DFT results

DFT-HSE06 predicts that LiCuHf₂N₂Se₂ (P2/m) has a total magnetic moment per atom of 0.00 μ_B/atom. HSEsol gives Mg₂₇Cd₈SnTe₃₆ (P4̄m2) a calculated SOC-corrected band gap of 1.56 eV and a decomposition energy ΔE_d (compound minus competing phases) of 17 meV per atom. DFT-r2SCAN predicts that the (0001) facet of NaNb₃N₄ (P3̄m1) has a work function φ of 2.19 eV. DFT-HSE06 gives MgGaAlO4 (Imma) a calculated energy band gap of 5.47 eV. HSEsol predicts that LuMg2AuO4 (P-3m1) has a ΔH_f of -2.57 eV per atom. DFT-r2SCAN gives an interstitial H atom (Hᵢ) in NbAlB₄ (P6/mmm) a total magnetic moment of the cell with one extra H atom relative to the pristine cell of 0.00 μB. HSE06, of the electrons alone, at long wavelengths predicts that MgHfO3 (R3c) has a birefringence magnitude of 0.021 and an index of refraction (n) of 1.915. r2SCAN+rVV10 predicts that the (110) surface of Na2ZnSi5 (I-42d) (against: TiO2) (remark: the crystal distorts in a learned potential) has an ionization potential (semilocal DFT) of 3.34 eV and an electron affinity χ from a semilocal functional of 2.80 eV. DFT-PBEsol gives CeHf₆N₉ (R3̄) a ΔH_f of -1.67 eV per atom. DFT-r2SCAN predicts that the (001) facet of HfCu₆Zn₂Ga₄ (Immm) has a r²SCAN adsorption energy E_ads of molecularly adsorbed NH₃ of -1.34 eV. DFT-HSE06 predicts that Lu₃InN₄ (P2/c) has a calculated min. direct gap of 2.22 eV and a calculated SOC-corrected band gap of 2.18 eV. DFT-r2SCAN gives Ni₂SiP₅ (C2/m) a mean atomic volume of 14.9 A^3/atom. DFT-r2SCAN predicts that KV₂O₅ (P2₁/c) has a density ρ of 2.82 g/cc, a decomposition energy ΔE_d (compound minus competing phases) of 30 meV per atom and a cohesive energy E_c of 5.62 eV per atom. DFT-r2SCAN gives the (111) facet of HgAl₄O₇ (C2/c) a surface energy of 1.28 J/m^2. HSE06+D3 predicts that W₂Mo₇Se₄S₆₂ (C2) has a mean atomic volume of 24.0 A^3/atom. r2SCAN+rVV10 predicts that CdPtO2(OH)2 (C2/c) has a density ρ of 7.33 g/cc, a decomposition energy ΔE_d (compound minus competing phases) of 14 meV per atom and a cohesive energy E_c of 3.94 eV per atom.